r2SCAN+D3(BJ) predicts that a 2D form of B4N3P (No. 166) (3 monolayers) (remark: doubtful) has an ionisation energy of 5.95 eV.
PBE gives Na at the Hf position in HfZrN2 (No. 187) (x_Na = 11.1%) an a-axis lattice constant of 3.175 angstrom, a lattice parameter c of 5.473 angstrom, an avg. dopant–NN distance (6 neighbors) of 2.377 angstrom and a relative variation of the volume per atom of 0.289 %.
PET-OMAD-S (machine-learned potential) predicts that TiN(10-10) (No. 194) (thickness t = 7.6 Å) has a γ_surf of 2.37 J m-2.
PBEsol predicts that B19 WIr(001) (thickness t = 14.6 Å) has an electronic density of states near the Fermi level (within about 0.2 eV) of 0.798 states/eV per atom.
RPBE predicts that Ti at the Al position in MgInAlO4 (No. 160) (on 1 of 4 sublattice sites) (remark: doubtful: the moment doesn't fit the electron count, so bands are partly filled on this k-mesh) has a total spin moment per cell of 0.512 Bohr magnetons and a largest local spin magnetic moment μ_spin of 0.429 Bohr magnetons.
PBEsol predicts that neutral antisite Mo on the Ta sublattice in TaW6Mo (No. 10) (32-atom simulation cell) has an electronic density of states near the Fermi level (within about 0.4 eV) of 0.451 states/eV per atom.
RPBE predicts that a neutral missing Ba atom in Ba2Mg (No. 140) (Ba-rich limit, 24-atom supercell) (remark: doubtful: it includes the strain energy of another functional's geometry) has an E_f of 1.66 eV.
PBE gives a P substitutional in diamond-cubic Ge (No. 227) (on 1 of 32 sublattice sites) an energy of substitution of 0.52 eV.
PET-OMat-S (machine-learned potential) gives neutral antisite Cd on the Te sublattice (next to 3 Ni and 3 Ti) in a sheet of CdNiTiTe4 (28-atom supercell, referenced to the pure elements) an E_f of 1.12 eV.
PBEsol predicts that a neutral missing In atom in CuAu-ordered InAlAs2 (biaxially strained by -2.4% in the (001) plane, cell of 32 atoms) has an average outward movement of the atoms coordinating the defect site of -0.383 angstrom and a maximum displacement of a host atom from its unrelaxed position of 0.516 angstrom.
PBE predicts that Hf at the Ta position in Li5TaO5 (No. 12) (on 1 of 6 sublattice sites) has a total spin moment per cell of 0.999 Bohr magnetons and a largest local spin magnetic moment μ_spin of 0.153 Bohr magnetons.
PBE predicts that Bi at the Sn position (next to 6 S) in Sn4S7Te (No. 160) (on 1 of 8 sublattice sites) (remark: doubtful) has a total spin moment per cell of 0.370 Bohr magnetons and a largest local spin magnetic moment μ_spin of 0.048 Bohr magnetons.
LDA gives SiGe2N4 (No. 11) (remark: doubtful: it includes the strain energy of another functional's geometry) a Si3N4–Ge3N4 mixing energy (P63/m endmembers as reference) of 6.689 meV/atom.
PBEsol+D3(BJ) predicts that Ca2SeTe(11-20) (No. 166) (thickness t = 8.7 Å) has an ionisation energy of 4.53 eV.
r2SCAN gives PdAuSn2(10-10) (No. 164) (thickness t = 14.6 Å) a work function φ of 4.38 eV.
PBE+D3(BJ) predicts that a neutral missing Se atom in NbSe2 (No. 194) (24-atom simulation cell) has an average outward movement of the atoms coordinating the defect site of 0.186 angstrom and a maximum displacement of a host atom from its unrelaxed position of 0.378 angstrom.
r2SCAN gives monoclinic CoGe(100) (thickness t = 5.6 Å) a work function φ of 4.49 eV.
PBE predicts that rock-salt LaAs(110) (No. 225) (thickness t = 15.3 Å) has a γ_surf of 1.10 J m-2.
PBEsol predicts that TiTaSi2(010) (No. 187) (thickness t = 7.3 Å) has an electronic density of states near the Fermi level (within about 0.2 eV) of 0.813 states/eV per atom.
PBE gives CoCuO4 (No. 65) a magnetization M of 0.32 Bohr magnetons per atom.
PBE predicts that the (010) surface of PtPdSi (C2/m) (3.9 Å film) has an electronic density of states near the Fermi level (within about 0.2 eV) of 0.479 states/eV per atom.
LDA gives Al2GaF9 (No. 164) (remark: doubtful) a hole effective mass mh* harmonically averaged over directions of 2.218 m_e.
LDA predicts that Pb2TeS (No. 123) has a cell volume per atom of 28.8 A^3/atom.
PBEsol gives Ga at the Li position in Heusler LiAg2In (No. 225) (on 1 of 8 sublattice sites) an energy of substitution of 0.85 eV.